DFT results

compound	space group	method	cell volume per atom [Å³ per atom]
AlSe	Immm, no. 71	HISS	20